derived from a calculation of effective masses (r²SCAN on HSE06+D3's structure, without spin-orbit coupling) predicts that PbSnI4 (lead tin iodide) in C2/m has a mean intralayer effective mass of holes with the r²SCAN functional of 1.03 m₀. derived from a calculation of effective masses (r²SCAN on HSE06+D3's structure, without spin-orbit coupling) gives beta-SSn in Cmcm a mean intralayer effective mass of holes with the r²SCAN functional of 0.07 m₀. derived from a calculation of effective masses (r²SCAN on HSE06+D3's structure, without spin-orbit coupling) gives Si5H3Cl in P3 a mean intralayer effective mass of holes with the r²SCAN functional of 0.49 m₀. derived from a calculation of effective masses (r²SCAN on HSE06+D3's structure, without spin-orbit coupling) predicts that α-HfIN has a mean intralayer effective mass of holes with the r²SCAN functional of 0.31 m₀. derived from a calculation of effective masses (r²SCAN on HSE06+D3's structure, without spin-orbit coupling) gives ILuO in P4/nmm a mean intralayer effective mass of holes with the r²SCAN functional of 0.46 m₀.